Pd2Sr2Sb3 (Cmcm, No. 63) / r2SCAN+rVV10 / plasma frequency 2.75 eV / rms Fermi velocity 4.94 ×10⁵ m/s / resistivity times mean free path 33.8 ×10⁻¹⁶ Ω m² / lowest plasma frequency 1.77 eV / highest plasma frequency 3.41 eV / resistivity times mean free path along best axis 23.0 ×10⁻¹⁶ Ω m²
MnCuKSe3 (P21/m, No. 11) / r²SCAN / plasma frequency 1.70 eV / rms Fermi velocity 2.67 ×10⁵ m/s / resistivity times mean free path 51.0 ×10⁻¹⁶ Ω m² / lowest plasma frequency 0.52 eV / highest plasma frequency 2.43 eV / resistivity times mean free path along best axis 25.7 ×10⁻¹⁶ Ω m²
Al2GaV (I-4m2, No. 119) / r²SCAN / plasma frequency 1.07 eV / rms Fermi velocity 1.88 ×10⁵ m/s / resistivity times mean free path 92.2 ×10⁻¹⁶ Ω m² / lowest plasma frequency 0.83 eV / highest plasma frequency 1.43 eV / resistivity times mean free path along best axis 51.0 ×10⁻¹⁶ Ω m²
Ba2CuZnO2Se2 (P3m1) / r²SCAN / plasma frequency 1.56 eV / rms Fermi velocity 2.36 ×10⁵ m/s / resistivity times mean free path 52.3 ×10⁻¹⁶ Ω m² / lowest plasma frequency 0.13 eV / highest plasma frequency 1.90 eV / resistivity times mean free path along best axis 35.1 ×10⁻¹⁶ Ω m²
Y6Ge2Te3Se (C2/m) / r2SCAN+rVV10 / plasma frequency 3.50 eV / rms Fermi velocity 6.26 ×10⁵ m/s / resistivity times mean free path 26.0 ×10⁻¹⁶ Ω m² / lowest plasma frequency 3.00 eV / highest plasma frequency 3.86 eV / resistivity times mean free path along best axis 21.8 ×10⁻¹⁶ Ω m²
Y2CuGe (P21/m) / r²SCAN / plasma frequency 2.23 eV / rms Fermi velocity 2.94 ×10⁵ m/s / resistivity times mean free path 32.2 ×10⁻¹⁶ Ω m² / lowest plasma frequency 1.96 eV / highest plasma frequency 2.44 eV / resistivity times mean free path along best axis 28.3 ×10⁻¹⁶ Ω m²
BaPd2In2 (C2/m) / r²SCAN / plasma frequency 4.29 eV / rms Fermi velocity 6.07 ×10⁵ m/s / resistivity times mean free path 17.3 ×10⁻¹⁶ Ω m² / lowest plasma frequency 3.22 eV / highest plasma frequency 4.95 eV / resistivity times mean free path along best axis 13.4 ×10⁻¹⁶ Ω m²
AlPd7P2Te2 (I4/mmm, No. 139) / r²SCAN / plasma frequency 4.82 eV / rms Fermi velocity 7.52 ×10⁵ m/s / resistivity times mean free path 17.3 ×10⁻¹⁶ Ω m² / lowest plasma frequency 1.97 eV / highest plasma frequency 5.74 eV / resistivity times mean free path along best axis 12.9 ×10⁻¹⁶ Ω m²
MgTiIrGa (F-43m) / r²SCAN / plasma frequency 2.25 eV / rms Fermi velocity 3.03 ×10⁵ m/s / resistivity times mean free path 30.8 ×10⁻¹⁶ Ω m²
PtIr4La8 (C2/m, No. 12) / r²SCAN / plasma frequency 2.54 eV / rms Fermi velocity 3.14 ×10⁵ m/s / resistivity times mean free path 25.9 ×10⁻¹⁶ Ω m² / lowest plasma frequency 2.31 eV / highest plasma frequency 2.75 eV / resistivity times mean free path along best axis 23.1 ×10⁻¹⁶ Ω m²
AuPd2Ba2 (C2/m, No. 12) / r²SCAN / plasma frequency 2.27 eV / rms Fermi velocity 4.38 ×10⁵ m/s / resistivity times mean free path 44.8 ×10⁻¹⁶ Ω m² / lowest plasma frequency 1.72 eV / highest plasma frequency 2.57 eV / resistivity times mean free path along best axis 35.5 ×10⁻¹⁶ Ω m²
Ir3RhFeB3 (Pmmm, No. 47) / r²SCAN / plasma frequency 4.41 eV / rms Fermi velocity 5.01 ×10⁵ m/s / resistivity times mean free path 13.5 ×10⁻¹⁶ Ω m² / lowest plasma frequency 0.67 eV / highest plasma frequency 5.60 eV / resistivity times mean free path along best axis 8.56 ×10⁻¹⁶ Ω m²
NiBa2P3 (P21/c, No. 14) / r²SCAN / plasma frequency 1.86 eV / rms Fermi velocity 2.57 ×10⁵ m/s / resistivity times mean free path 40.9 ×10⁻¹⁶ Ω m² / lowest plasma frequency 1.19 eV / highest plasma frequency 2.41 eV / resistivity times mean free path along best axis 27.2 ×10⁻¹⁶ Ω m²
Cr5HgSe8 (C2/m, No. 12) / r²SCAN / plasma frequency 1.12 eV / rms Fermi velocity 1.84 ×10⁵ m/s / resistivity times mean free path 78.1 ×10⁻¹⁶ Ω m² / lowest plasma frequency 0.71 eV / highest plasma frequency 1.55 eV / resistivity times mean free path along best axis 42.6 ×10⁻¹⁶ Ω m²
BePt4Pa2Si3 (P-4m2, No. 115) / r²SCAN / plasma frequency 2.74 eV / rms Fermi velocity 3.20 ×10⁵ m/s / resistivity times mean free path 21.6 ×10⁻¹⁶ Ω m² / lowest plasma frequency 1.73 eV / highest plasma frequency 3.12 eV / resistivity times mean free path along best axis 16.6 ×10⁻¹⁶ Ω m²
Zn3Au2 (Cmcm, No. 63) / r²SCAN / plasma frequency 7.63 eV / rms Fermi velocity 12.5 ×10⁵ m/s / resistivity times mean free path 11.0 ×10⁻¹⁶ Ω m² / lowest plasma frequency 6.45 eV / highest plasma frequency 8.72 eV / resistivity times mean free path along best axis 8.86 ×10⁻¹⁶ Ω m²
MgCu4Al3 (P4/mmm) / r²SCAN / plasma frequency 6.83 eV / rms Fermi velocity 10.4 ×10⁵ m/s / resistivity times mean free path 11.8 ×10⁻¹⁶ Ω m² / lowest plasma frequency 6.82 eV / highest plasma frequency 6.83 eV / resistivity times mean free path along best axis 11.7 ×10⁻¹⁶ Ω m²
Pd2AgSe3 (P-3m1, No. 164) / r²SCAN / plasma frequency 0.59 eV / rms Fermi velocity 2.69 ×10⁵ m/s / resistivity times mean free path 509 ×10⁻¹⁶ Ω m² / lowest plasma frequency 0.36 eV / highest plasma frequency 0.68 eV / resistivity times mean free path along best axis 421 ×10⁻¹⁶ Ω m²
ScAl2Ge (P4/mmm) / r²SCAN / plasma frequency 6.36 eV / rms Fermi velocity 8.69 ×10⁵ m/s / resistivity times mean free path 11.5 ×10⁻¹⁶ Ω m² / lowest plasma frequency 6.19 eV / highest plasma frequency 6.70 eV / resistivity times mean free path along best axis 10.3 ×10⁻¹⁶ Ω m²
GaZn2IrSc4 (R-3m, No. 166) / r²SCAN / plasma frequency 2.97 eV / rms Fermi velocity 3.43 ×10⁵ m/s / resistivity times mean free path 20.3 ×10⁻¹⁶ Ω m² / lowest plasma frequency 2.67 eV / highest plasma frequency 3.10 eV / resistivity times mean free path along best axis 18.7 ×10⁻¹⁶ Ω m²
Pd2ZrSc (P4/mmm, No. 123) / r²SCAN / plasma frequency 5.39 eV / rms Fermi velocity 4.99 ×10⁵ m/s / resistivity times mean free path 9.09 ×10⁻¹⁶ Ω m² / lowest plasma frequency 5.32 eV / highest plasma frequency 5.43 eV / resistivity times mean free path along best axis 8.72 ×10⁻¹⁶ Ω m²
ZnAu4Ca2Si3 (P-4m2, No. 115) / r²SCAN / plasma frequency 5.39 eV / rms Fermi velocity 7.72 ×10⁵ m/s / resistivity times mean free path 13.6 ×10⁻¹⁶ Ω m² / lowest plasma frequency 5.11 eV / highest plasma frequency 5.53 eV / resistivity times mean free path along best axis 12.3 ×10⁻¹⁶ Ω m²
Zn3Pd6Sc (P21/m, No. 11) / r²SCAN / plasma frequency 3.64 eV / rms Fermi velocity 5.42 ×10⁵ m/s / resistivity times mean free path 21.3 ×10⁻¹⁶ Ω m² / lowest plasma frequency 2.83 eV / highest plasma frequency 4.05 eV / resistivity times mean free path along best axis 18.1 ×10⁻¹⁶ Ω m²
Au13Cu2 (P-1, No. 2) / r²SCAN / plasma frequency 7.21 eV / rms Fermi velocity 11.1 ×10⁵ m/s / resistivity times mean free path 11.1 ×10⁻¹⁶ Ω m² / lowest plasma frequency 6.41 eV / highest plasma frequency 7.66 eV / resistivity times mean free path along best axis 10.1 ×10⁻¹⁶ Ω m²